DFT results

Within HSE06, Heusler LaAg₂In (at the r2SCAN equilibrium geometry) (remark: the lattice has imaginary phonons at 295 K in one or more functionals) is found to have a mean Fermi velocity v_F of 7.66 ×10⁵ m/s.
Within PBEsol (partly with r2SCAN force constants) + T-matrix and Boltzmann transport, the point defect Niᵢ in 4H-SiC (4H structure with 1e20 cm⁻³ charge-neutral defects) (remark: the same calculation in r2SCAN missed its lab check; from a small supercell, whose images affect the defect strongly) is found to have a mode-averaged phonon-defect scattering rate at 2 THz with only the interatomic force constants (IFCs) perturbed of 0.077 ns⁻¹, a mode-averaged phonon-defect scattering rate at 3 THz with only the interatomic force constants (IFCs) perturbed of 0.42 ns⁻¹, a mode-averaged phonon-defect scattering rate at 4 THz with only the interatomic force constants (IFCs) perturbed of 1.4 ns⁻¹, a mode-averaged phonon-defect scattering rate at 6 THz with only the interatomic force constants (IFCs) perturbed of 9.4 ns⁻¹, a mode-averaged phonon-defect scattering rate at 8 THz with only the interatomic force constants (IFCs) perturbed of 46 ns⁻¹ and a mode-averaged phonon-defect scattering rate at 12 THz with only the interatomic force constants (IFCs) perturbed of 49 ns⁻¹.
Within RPBE//rev-vdW-DF2, Al(CH₃)₂* + RuCl₄* → Al(CH₃)₂Cl* + RuCl₃* on Ru(0001) (remark: only an estimate, as no saddle converged) is found to have an E_a relative to separately adsorbed reactants of 0.67 eV.
P21/c HfO₂ with 6.25% of the cations replaced by La and 6.25% by Ta (epitaxial constraint: polar phase (001), biaxial strain +2%, orientation of lowest energy for this phase, 1 SQS, Hf₂₈La₂Ta₂O₆₄) was studied in r2SCAN+rVV10, where its crystallographic density equals 9.838 g/cc and its effective IR-active phonon frequency equals 320 cm^-1.
Within r2SCAN, the point defect Fe_Si in alpha-quartz SiO₂ is found to have a local magnetic moment on the Fe atom in charge state -1, within its PAW sphere of 4.08 μ_B and a local magnetic moment on the Fe atom in charge state -2, within its PAW sphere of 3.60 μ_B.
Within ωB97M-V//r2SCAN+rVV10, MeOH adsorbed on hydroxylated α-Al2O3(0001), with 15.3 bridging OH per nm² (molecular adsorbate, areal density 0.73 nm⁻²) (remark: not checked against measurements) is found to have an adsorption energy, negative when adsorption is favourable of -0.68 eV.
Tetrakis(dimethylamido)hafnium adsorbed on a full inhibitor layer of 3-hexyne (bound by hexyne + H* → C6H11*; 2.5 per nm²), less one molecule per cell, on amorphous HfO2 with 6.7 OH per nm² (1.19 nm² cell) was studied in r2SCAN+rVV10 (remark: not checked against measurements; one patch of a glass that a learned potential made), where its non-dissociative adsorption energy (negative if bound) equals -1.03 eV.
Within detailed balance with unit sticking on RPBE//rev-vdW-DF2, the SiH₂Cl₂ adsorbate on the Si/Ti-terminated Ti₅Si₃(0001) facet (remark: the same calculation in rev-vdW-DF2 missed its lab check on binding energies; its magnetic state may differ from rev-vdW-DF2's; the program warned about an electronic state; some starts fell apart, so it may be short-lived) is found to have a log10 of the rate constant for desorption in s⁻¹ at 200 °C of -0.1, a log10 of the rate constant for desorption in s⁻¹ at 300 °C of 2.9 and a log10 of the rate constant for desorption in s⁻¹ at 400 °C of 5.0.
An O atom (bonded to 4 In; 2.94 Å from the defect) at an O vacancy (charge 0; the missing O was bonded to 2 In, 1 Ga and 1 Zn; nearest metals Ga at 1.6 Å, In at 1.7 Å, Zn at 2.1 Å, In at 2.5 Å and In at 3.5 Å) in amorphous indium gallium zinc oxide with an atomic ratio of In:Ga:Zn = 2:3:1 was studied in r2SCAN (remark: such values missed their lab check; a learned potential made the glass), where its ¹⁷O C_Q equals -2.22 MHz and its electric-field-gradient (EFG) asymmetry η equals 0.50.
CH₂CCHCCH₂* → CH₂CCHCCH* + H* on the Al-terminated θ-CuAl₂(001) surface was studied in optB88-vdW//rev-vdW-DF2 (remark: the same calculation in rev-vdW-DF2 missed its lab check), where its activation energy from the adsorbed reactant equals 1.11 eV.
atomic H overlayer on the Co-Si co-terminated (100) face of CoSi (surface cell area 1.17 nm²) was studied in rev-vdW-DF2 (remark: not checked against measurements), where its E_f per adsorbate at 0.9 nm⁻² (average, referenced to H₂(g)) equals -0.22 eV, its E_f per adsorbate at 7.7 nm⁻² (average, referenced to H₂(g)) equals -0.26 eV, its E_f per adsorbate at 10.2 nm⁻² (average, referenced to H₂(g)) equals -0.26 eV, its E_f per adsorbate at 12.8 nm⁻² (average, referenced to H₂(g)) equals -0.22 eV, its E_f per adsorbate at 15.4 nm⁻² (average, referenced to H₂(g)) equals -0.17 eV and its E_f per adsorbate at 17.9 nm⁻² (average, referenced to H₂(g)) equals -0.15 eV.
an isolated pair of neutral B and Al atoms (lowest electronic state found, head-on collision, by centre-of-mass energy) was studied in scalar-relativistic ωB97M-V (remark: not checked against measurements), where its minimum internuclear distance at a collision energy of 1 eV equals 1.540 angstrom, its minimum internuclear distance at a collision energy of 3 eV equals 1.438 angstrom, its minimum internuclear distance at a collision energy of 10 eV equals 1.231 angstrom, its minimum internuclear distance at a collision energy of 30 eV equals 0.939 angstrom, its minimum internuclear distance at a collision energy of 100 eV equals 0.640 angstrom and its minimum internuclear distance at a collision energy of 300 eV equals 0.4399 angstrom.